crystal & space group & system & theory & result \\
\hline
ZnIn$_3$PTe$_4$ & P1, No. 1 & - & PET-OMat-S+D3(BJ) (machine-learned potential) & K$_0$ 34 GPa \\
hexagonal delafossite YCuO$_2$ & - & (0001) biaxial strain, ε = -1% & r2SCAN meta-GGA & ε$_s$ 10.0 \\
Zn$_3$SnS$_4$ & P4/mmm, No. 123 & - & DFT (PBEsol) & density of electronic states g(E) within roughly 0.2 eV on either side of the Fermi level 0.175 states/eV per atom \\
SnMoS$_4$ & Cm, No. 8 & - & optPBE-vdW & formation energy per atom -0.46 eV/atom \\
Ti$_2$TaNi & P4/mmm, No. 123 & - & HSE06 hybrid DFT & formation energy per atom -0.16 eV/atom \\
Ti$_2$GaGe$_3$ & Amm2, No. 38 & - & DFT (PBEsol) & wavenumber of the lowest-lying optical phonon at the Brillouin zone centre (negative if imaginary) 104.5 cm-1 \\
VPd$_2$Cu & P4/mmm, No. 123 & - & vdW-DF3-opt1 & volume per atom 13.5 A^3/atom \\
SrPdH$_6$ & R$\bar{3}$m, No. 166 & - & DFT (PBEsol) & wavenumber of the lowest-lying optical phonon at the Brillouin zone centre (negative if imaginary) 92.68 cm-1 \\